amorphous InGaZnO4 of low density (4.75 g/cm³), O atom (of a hydroxyl; neighbours Zn at 1.90 Å (which has 4 O), In at 2.12 Å (5 O); H at 0.992 Å; 0.99 Å from the defect) at interstitial H (charge -1; as a hydroxyl; nearest metals Zn at 2.5 Å, In at 2.7 Å, In at 2.7 Å, Ga at 2.9 Å and Ga at 3.6 Å) by r2SCAN (remark: not checked against measurements; a learned potential made the glass; it may ionize in a larger cell; metals trap two of the electrons, and in HSE06 such forms are almost never as stable as charge +1; without the cell's charged background, about 0.2 eV higher per unit of positive charge; with the core hole its sign may differ) -> O 1s binding energy shift in the initial-state approximation, relative to the O mean in the pristine film -0.01 eV, O 1s binding energy shift in the initial-state approximation, relative to the same atom without the defect 0.45 eV